Computed values

* surface reaction RuCl2(CO)3_ads → RuCl2(CO)2_ads + CO_ads on Ru(0001) with an O precoverage of 7.9 × 10¹⁴ atoms/cm², 1.02 nm² surface supercell: harmonic transition-state theory on optB88-vdW//rev-vdW-DF2 (remark: the same calculation in rev-vdW-DF2 missed its lab check on clean surfaces' barriers; may be too fast, as any rise to the separated fragments isn't counted) log₁₀ of the forward rate constant k_f (s⁻¹) at 200 °C 7.0, log₁₀ of the forward rate constant k_f (s⁻¹) at 300 °C 8.0, log₁₀ of the forward rate constant k_f (s⁻¹) at 400 °C 8.7, log10 of the probability of reaction per impinging gas molecule at 300 °C, provided the layer does not block it 0.0